crystal  space group  case  functional  remark  ΔH_f [eV per atom]
Fr5BrClI3  No. 2  ordering with P1 symmetry, 42% of pairs unlike  PET-MAD-S 1.6 (machine-learned potential)  -  -1.88
ZrTe3Se  Ama2  -  HSE06 hybrid DFT  -  -0.73
HgSbP  No. 160  -  DFT-LDA  -  0.17
AlInMo4C2  No. 187  -  PET-OMat-S (machine-learned potential)  -  -0.12
Fe3RuTi4  No. 139  ordering with I4/mmm symmetry, 50% of pairs unlike  r2SCAN meta-GGA  -  -0.38
RhW  No. 38  -  DFT-LDA  doubtful: it includes the strain energy of another functional's geometry  -0.08
AgLi4  No. 87  -  SevenNet-l3i5 (machine-learned potential)  -  -0.13
V2Hf3C4N  No. 160  -  MACE-MPA-0 (machine-learned potential)  -  -0.88
In3BN4  No. 187  -  PET-OMAD-S (machine-learned potential)  -  0.50
Al5CoTi2  No. 12  -  TM  -  -0.24
CuNiCo2  No. 11  -  GGA-PBEsol  -  0.08
IrCsS2  No. 160  -  optB88-vdW  -  -0.86
Ag3Co4Ru  No. 47  -  GGA-PBEsol  -  0.48
AlCdAsTe  No. 160  -  RPA@r²SCAN  -  -0.50
Ti3TaSn2  P-3m1  -  WC  doubtful: it includes the strain energy of another functional's geometry  -0.35
Nb2SeS  No. 42  -  r2SCAN meta-GGA  -  -0.85